DFT results

SiGe in P6$_{3}$/mmc by SCAN (remark: doubtful: it includes the strain energy of another functional's geometry) → formation energy 0.45 eV per atom
LaBiAl$_{2}$O$_{6}$ in P4$_{2}$/mcm, +0.5% uniaxial deformation along [100] by GGA-PBEsol → lattice constant c 7.604 Å, density 7.682 g/cm³, mean distance to the nearest neighbour 2.016 Å, shortest distance from Al to its first shell of neighbours 1.901 Å, longest distance from Al to its first shell of neighbours 1.906 Å, mean transverse strain -0.117 %